r2SCAN+rVV10 run on β-Si3N4(0001) with 6.0 NH2 and 6.0 NH per nm², etch step (*N)SiF3 + HF(g) + HF(g) → *NH + HF(g) + SiF4(g) (HF breaking the last Si-N back bond, with a second HF as the proton's relay; once the site has reacted with 2 HF; the site also has a dative bond), 1.50 nm² cell (remark: this method missed its lab check on barriers; a higher saddle may lie on the way; a lower path may exist; the reference surface relaxed to a lower form; the saddle covers only a later part of the step) finished: transition-state energy (relative to the separated reactants) = 0.34 eV
HSE06 ΔSCF run on Hf0.5Zr0.5O2 (orthorhombic, (100) orientation) on Al2O3 (amorphous), Al atom (bonded to 5 O at 1.79 to 1.90 Å; 2.3 Å from the defect's centre; 0.8 Å into the amorphous Al2O3 from the interface) at an O vacancy (charge -1; spin moment 1 μB; at the interface) in a stack (remark: atoms' shifts narrowly missed their lab check; one small model of the interface; the alloy is an ordered stand-in; the mean of any spin-split line; the frozen core made Al's shifts 12% off in test molecules) finished: core-level Al 2p binding-energy shift (relative to the mean line inside the amorphous Al2O3 without the defect) = -0.87 eV
PBEsol on HSE06 geometries run on h-boron nitride (P6_3/mmc), B vacancy, at the measured lattice, charge 0, spin 1/2, about C2v symmetry (remark: may be spin-contaminated) finished: net spin on all the B atoms = 0.03 electrons, net spin on all the N atoms = 0.97 electrons
PBE0-D3(BJ) on r2SCAN+rVV10 geometries run on HfSiO4 (amorphous), reaction Hf-O + HBr → Hf-Br + H-O of one molecule with one Hf-O bond, at one 1.99 Å bond picked for a low transition state, with the attacked Hf bonded to 5 O, and the leaving O to 1 Si and 1 Hf at an angle of 109° to the bond (remark: not checked against measurements; a learned potential made the glass; the search is unsure in glasses with a metal) finished: energy of the molecule beside the bond before it reacts (relative to the free gas and the empty glass) = -0.54 eV
HSE06 run on ZrSiO4 (I41/amd), interstitial Ag (remark: a lower state may be missing; the carriers may be the host's own; less sure for a partly filled d or f shell; a charge may not be stable; the host's gap may be too narrow; this method missed its lab check) finished: transition level above valence band (+3/+2) = 0.23 eV, transition level below conduction band (+3/+2) = 6.23 eV
optB88-vdW//rev-vdW-DF2 run on Co(acac)2 adsorbed on Co/Si-terminated CoSi(100) precovered with 14.1 Si per nm², 1.56 nm² cell, acac: acetylacetonate (remark: the same calculation in rev-vdW-DF2 missed its lab check on clean surfaces; the surface itself rearranges; an adsorbed state may be short-lived) finished: adsorption energy (negative if bound) = -2.49 eV, change in adsorption energy from the clean surface (positive if weaker) = 0.54 eV
PBE0-D3(BJ)/SMD//B3LYP-D4 run on breaking of the Zn-Te bond in a cluster model of ZnTe, Zn(OH)(H2O)2-TeH, on reaction with HCl in the aqueous phase, 3 further explicit waters, etchant at 1 mol/L, its parts already together, a path on which the metal first binds the new group (remark: this method missed its lab check; includes the metal's uptake of water; the metal may hold too few waters) finished: Gibbs energy of the reactant complex relative to the separated reactants (25 °C) = -61.9 kJ/mol, Gibbs energy of the first transition state relative to the separated reactants (Zn-Cl forms, 25 °C) = -41.7 kJ/mol, Gibbs energy of the intermediate relative to the separated reactants (with the bond whole and a new group other than water on the metal, 25 °C) = -79.9 kJ/mol, Gibbs energy of the product complex relative to the separated reactants (25 °C) = -32.2 kJ/mol
r2SCAN molecular dynamics run on initially clean buckled-dimer Si(100)-p(2×2) with 10.2 Cl atoms added per nm², one impact of a neutral 25 eV Xe atom, incident along the normal, on a line that passes 1.55 Å from Cl 0.7 Å below the top and 1.81 Å from Cl 1.9 Å below the top, slab at 0 K, depths below the host's highest atom, negative above it (remark: one trajectory, not a mean) finished: kinetic energy of the projectile (at 1.3 fs) = 25.03 eV, kinetic energy of the projectile (at 11.6 fs) = 24.97 eV, kinetic energy of the projectile (at 22.3 fs) = 24.53 eV, kinetic energy of the projectile (at 33.3 fs) = 22.67 eV, kinetic energy of the projectile (at 44.9 fs) = 18.66 eV, kinetic energy of the projectile (at 57.9 fs) = 15.22 eV
optB88-vdW//rev-vdW-DF2 run on the reaction HCOOH* → HCOO* + H* on Mo(321) precovered with 10.8 F per nm², 1.11 nm² cell (remark: the same calculation in rev-vdW-DF2 missed its lab check on clean surfaces' barriers; any barrier to entering the layer is left out) finished: energy of the transition state relative to the gas-phase reactant = 0.03 eV
r2SCAN+rVV10 run on pristine AlN (10-10) facet, Hf atom (bonded to 4 N, and to 2 N of the surface) of intact adsorbed Hf(NEtMe)4, coverage 0.59 per nm² (remark: partly dissociated, with a bond stretched by over 18%; at best metastable, as a reacted form is lower) finished: shortest bond length Hf-N = 2.05 Å, longest bond length Hf-N = 2.54 Å, shortest bond length Hf-N (to the surface) = 2.25 Å, longest bond length Hf-N (to the surface) = 2.32 Å, height above the adsorbate-free surface's top heavy atom = 1.8 Å
PBE0-D3(BJ)//ωB97X-D3(BJ) run on precursor complex for gas-phase formation of Ru(NH2NH)(OH)F4 by addition of RuOF4 and N2H4, singlet (remark: not checked against measurements) finished: enthalpy at 298 K relative to the separated reactants = -113.8 kJ/mol
DD-r2SCAN run on wurtzite GaN (P63mc), Al on Ga's site next to Li on Ga's site, net spin 2 μB at charge 0 and 1 μB at charge -1 (remark: such values missed their lab check) finished: vertical emission energy if radiative (electron capture at charge 0) = 2.07 eV, vertical photoionization energy (hole release from charge 0) = 1.62 eV